Calculated properties

## a-Ga2O3, Ga atom (bonded to 4 O; 3.27 Å from the defect) at an O vacancy holding one H (charge +1; as H on metal; the missing O was bonded to 3 Ga; nearest metals Ga at 2.0 Å, Ga at 2.0 Å, Ga at 2.2 Å, Ga at 3.1 Å and Ga at 3.3 Å)
LAK on r²SCAN geometries results
remark: such values missed their lab check; a learned potential made the glass
quadrupole coupling C_Q of ⁷¹Ga: 16.7 MHz

## a-Ga-Zn-O (cation ratio Ga:Zn = 5:1), Ga atom (bonded to 4 O; to 5 O without the defect; 2.64 Å from the defect) at an O vacancy holding two H (charge +2; as one H on metal and a hydroxyl; the missing O was bonded to 3 Ga; nearest metals Ga at 1.6 Å, Ga at 2.6 Å, Ga at 3.0 Å, Ga at 3.3 Å and Ga at 3.3 Å)
LAK on r²SCAN geometries results
remark: such values missed their lab check; a learned potential made the glass
quadrupole coupling C_Q of ⁷¹Ga: 21.3 MHz